Calculated properties

With HSE06, we obtain for Gd₃Ag₃Si₂Ge (P-62m) a magnetic moment of 2.35 μ_B/atom.